Computed values

We ran DFT (PBEsol) on Cu2Ge [Fm-3m] (remark: without LO-TO splitting) and found that its highest zone-center phonon frequency is 231 cm⁻¹.
When Rh3CuNi4 [P4/mmm] is calculated with DFT (PBEsol), the lowest optical phonon at the zone centre (negative if imaginary) is 81.70 cm⁻¹.
When Sn2S3Se [P-1] (+0.8% biaxial strain in the (100) plane) is calculated with r2SCAN+D3(BJ), the calculated band gap is 1.08 eV.
We ran DFT (PBEsol) on ordered Si0.25Ge0.75 [R3m] and found that its lowest optical phonon at the zone centre (negative if imaginary) is 53.30 cm⁻¹.